Calculated properties

Formula & Space group & Case & Method & Remark & Defect formation enthalpy ΔH$_f$ [eV] \\
\hline
RhTeBr & - & V$_{Rh}$[0] in a sheet, 36-atom cell, from the pure elements & r²SCAN & doubtful: it includes the strain energy of another functional's geometry & 1.89 \\
trigonal TlCaSbCl$_6$ & P312 & Sb$_{i}$[0], 27-atom cell, from the pure elements & r²SCAN & - & 2.03 \\
monoclinic Al$_4$In$_2$P$_5$Sb & Cm & H$_{i}$[0], 36-atom cell, from the pure elements & HSE06 & doubtful: it includes the strain energy of another functional's geometry & 2.11 \\
ScCoSn4 & Fmmm & neutral H interstitial, 24-atom cell, from the pure elements & PET-MAD-S 1.6 (machine-learned potential) & - & 0.22 \\